Computed values

crystal, symmetry, system, theory, result
(110)-oriented KCs₂Sb surface, "F-43m, cubic", -, r2SCAN+rVV10, surface energy γ 0.3 J m⁻²
P₄O₆Se, "P2₁/c, monoclinic", -, r2SCAN+rVV10, volume per atom 16 A^3/atom
OsFeCa₂O₆, "P2₁, monoclinic", -, r2SCAN+U, ρ 6.13 g/cm³; energy relative to competing phases 15 meV atom⁻¹
RhFeLa₂O₆, "P2₁/c, monoclinic", -, DFT (r2SCAN), site magnetic moment (max.) 3.78 Bohr magnetons; magnetisation μ0M 0.00 T; magnetic energy difference ΔE = E_other − EFM (lowest-energy other order) -28 meV per magnetic atom
(10-13)-oriented SnCaLi surface, "P-6m2, hexagonal", -, DFT (r2SCAN), surface energy γ 0.8 J m⁻²
GaBe₃CuO₅, "R3m, rhombohedral", -, hybrid DFT (HSE06), computed electronic band gap 3.8 eV
HfOSe, "P2₁3, cubic", -, "HSE06, on the structure from r2SCAN+rVV10", high-frequency dielectric constant (HSE06) 7.20
CdLi₂Si, "P6₃/mmc, hexagonal", -, r2SCAN+rVV10, volume per atom 18 A^3/atom
GaGeSe, "P3m1, trigonal", -, r2SCAN+D4, volume per atom 24 A^3/atom
SnNa₄P₆O₁₈, "P1, triclinic", -, r2SCAN+rVV10, energy relative to competing phases 26 meV atom⁻¹
GaSCl, "Pmn2₁, orthorhombic", -, HSE06+D3, computed electronic band gap 4.4 eV
Ga₃Ag, "Pm-3m, cubic", -, r2SCAN+rVV10, ρ 7.59 g/cm³; energy relative to competing phases 144 meV atom⁻¹; cohesive energy 2.93 eV atom⁻¹; total density of states (TDOS) at EF 0.41 per eV per atom
SrMnO3, Pm-3m, temperature: 300, Boltzmann equation in the hybrid HSE06, average phonon linewidth as a percentage of frequency at 300 K from a BTE calculation at the HSE06 level 2.71 %; wave-like tunneling fraction of κL at 300 K from the Boltzmann transport equation with HSE06 5.07 %
Ga₆Rh, "C2/c, monoclinic", -, DFT (r2SCAN), ρ 7.38 g/cm³; cohesive energy 3.44 eV atom⁻¹; total density of states (TDOS) at EF 0.273 per eV per atom
MoIn₃S₂, "P-6m2, hexagonal", -, r2SCAN+rVV10, heat of formation -0.5 eV atom⁻¹
Lu₃GeS₂, "C2/c, monoclinic", -, DFT (r2SCAN), mean imaginary relative permittivity ε″ due to interband transitions in the 800–2500 nm range 5.1; average 700–1350 nm optical absorption per particle volume for a small spherical nanoparticle in water 15.5 μm² per μm³; average 400–700 nm optical absorption per particle volume for a small spherical nanoparticle in water 14.2 μm² per μm³
ScMgBe2B8, Amm2, -, DFT (r2SCAN), B0 181 GPa
Ga₂MgN₂, "R-3m, rhombohedral", -, hybrid DFT (HSE06), volume per atom 12 A^3/atom
Zr₃AsS₅, "C2/m, monoclinic", -, r2SCAN+rVV10, magnetic moment per atom 0.0 μ_B/atom
NiPS₃, "C2/m, monoclinic", -, r2SCAN+rVV10, volume per atom 18 A^3/atom
(10-14)-oriented AlScN₂ surface, "R-3m, rhombohedral", -, r2SCAN+rVV10, ionization energy 4.2 eV
TiSnB2Se6, R-3, -, optB88-vdW, magnetic moment per atom 0.0 μ_B/atom
r-BS, -, -, rev-vdW-DF2, volume per atom 14 A^3/atom
SnMgN₂, "P-4m2, tetragonal", -, hybrid DFT (HSE06), heat of formation -0.3 eV atom⁻¹
VO, "P6₃/mmc, hexagonal", temperature: 300, Boltzmann equation in r2SCAN+U, average phonon linewidth-to-frequency ratio at 300 K from the Boltzmann transport equation with r2SCAN+U 0.69 %; wave-like tunneling fraction of the lattice thermal conductivity at 300 K from the Boltzmann transport equation with r2SCAN+U 0.20 %
Ba2MgPd6, Fm-3m, -, DFT (r2SCAN), magnetic moment per atom 0.0 μ_B/atom
sulvanite-type VCu₃Te₄, "P-43m, cubic", temperature: 300, "derived from AMSET without the carriers' screening of phonons (r2SCAN's bands fitted to HSE06's, with spin-orbit coupling), and from the phonons' Boltzmann equation (r2SCAN)", "ZT_max (n-type, T = 900 K, κph scaled from 300 K) 1.47"
SnCs₂P₂, "Ibam, orthorhombic", -, DFT (r2SCAN), shear modulus 6 GPa; Young's modulus 17 GPa
Cu₁₀SrO₆, "P2₁/c, monoclinic", -, r2SCAN+U, B0 91 GPa
Be₇Ni₂Ta₃, "R-3m, rhombohedral", -, DFT (r2SCAN), volume per atom 11 A^3/atom
PtRh₅Zr₂B, "I4mm, tetragonal", -, DFT (r2SCAN), volume per atom 14 A^3/atom
(210)-oriented Sc₂ErLaO₆ surface, "Pmc2₁, orthorhombic", -, DFT (r2SCAN), surface energy γ 1.5 J m⁻²